DFT results

[PBE+rVV10L] FeNiO3 (#148) (remark: doubtful: it includes the strain energy of another functional's geometry): formation energy = -1.13 eV per atom
[PET-MAD-S 1.6 (machine-learned potential)] GaTe (gallium telluride) (#160) (remark: doubtful: it includes the strain energy of another functional's geometry): formation energy = -0.46 eV per atom [observed: GaTe (C2/m): formation enthalpy = -78.8 kJ/mol (298 K, calorimetry)]
[MACE-MPA-0 (machine-learned potential)] Ga4P (#215) (remark: doubtful: it includes the strain energy of another functional's geometry): formation energy = 0.15 eV per atom
[PBE+D3] Ga3As2Sb (I-4m2): formation energy = -0.26 eV per atom
[PBE] AlAs2Ga3Sb2 (#1), ordered P1 structure with 42% unlike-atom pairs: formation energy = -0.24 eV per atom
[PBEsol] CdPbSeTe (#160): formation energy = -0.39 eV per atom
[r²SCAN] In3Ga2AlAs6 (Cm): formation energy = -0.43 eV per atom
[LDA] S2Se8Sn3V2 (#156) (remark: doubtful: it includes the strain energy of another functional's geometry): formation energy = -0.43 eV per atom
[rSCAN] Nb4AlC3 (P63/mmc) (remark: doubtful: it includes the strain energy of another functional's geometry): formation energy = -0.73 eV per atom
[LDA] Ni6CSi2 (P-62m) (remark: doubtful: it includes the strain energy of another functional's geometry): formation energy = -0.36 eV per atom
[r²SCAN] C4SiTa3 (#215): formation energy = 0.00 eV per atom
[rev-vdW-DF2] Pb2CaI6 (P3m1): formation energy = -1.27 eV per atom
[rev-vdW-DF2] C4PtSi4Sn (#160): formation energy = -0.15 eV per atom
[PBEsol] Al3NiN (Pm-3m) (remark: doubtful): formation energy = -0.25 eV per atom
[PBEsol] cubic SRO (#221) (remark: doubtful): formation energy = -1.85 eV per atom
[PBE+D3(BJ)] BiS3Sb (#8): formation energy = -0.37 eV per atom
[PBE] HfMoO4 (#7): formation energy = -2.59 eV per atom
[PBEsol] Mg2GeZnO4 (P4/mmm): formation energy = -1.85 eV per atom
[r2SCAN+rVV10] Mo2Se7Ta2Te (#6) (remark: doubtful: it includes the strain energy of another functional's geometry): formation energy = -0.73 eV per atom
[PBEsol] O9Pb3SnTi2 (#99): formation energy = -2.10 eV per atom
[PBE] AuCu2Sn (#216): formation energy = 0.12 eV per atom
[PBE] Pb2ZrTiO6 (PZT 50/50) (#123): formation energy = -2.37 eV per atom
[MACE-MPA-0 (machine-learned potential)] AgCuIn2Pt4 (#123): formation energy = -0.34 eV per atom
[PBE] MgO3Zn2 (#8), ordered Cm structure with 44% unlike-atom pairs: formation energy = -1.84 eV per atom